Calculated properties

Formula	Symmetry	System	Method	Result
GeO6Si2	C222	+1% isotropic strain within the (010) plane	r2SCAN	longest distance from Si to its first shell of neighbours 1.615 Å; strain normal to the (010) plane -1.233 %
BaSrTi2O6	P4/mmm	-	rSCAN	mean electron effective mass 0.61 m_e
Mo2Se8TaW	Cm	+1.5% strain applied along the [001] axis	GFN1-xTB (tight binding)	volume 19.3 Å³/atom
SiBr4	P21/c	at 1 GPa	r²SCAN+D3(BJ)	mean electron effective mass 0.70 m_e